Calculated properties

TaZn2Ga (P4/mmm), (110) facet | DFT (r2SCAN) | vacuum work function 4.17 eV
Ag3Hg (Pm-3m), (110) facet | DFT (r2SCAN) | vacuum work function 4.17 eV
PtCu6 (R-3m), (10-10) facet | DFT (r2SCAN) | vacuum work function 4.80 eV
Ir6Bi5S2 (R-3m), (0001) facet | DFT (r2SCAN) | vacuum work function 4.13 eV